Calculated properties

Rb2PtBr6 (space group Fm-3m), on the lattice of Rb2PtCl6 by DFT (PBEsol) -> mean distance to the nearest neighbour 2.685 Å, mean distance from the Br site to its first shell of neighbours 2.454 Å